Simulation summary

| Crystal | Functional | Minimum Co(ads)-Co(surf) bond distance [Å] | d(Cl_ads–Co_surf), shortest [Å] | Largest Co-Cl bond length inside the adsorbate [Å] |
|---|---|---|---|---|
| CoCl2/Co(0001) | rev-vdW-DF2 | 2.26 | 2.31 | 2.18 |